formula, method, γ_surf [J m-2]
Co2CrGe Heusler alloy (331), DFT (r2SCAN), 2.38